Simulation summary

Calculations on Ge2Ru2Tm [I4/mmm, #139] with r2SCAN yield a volume of 17.3 Å³/atom.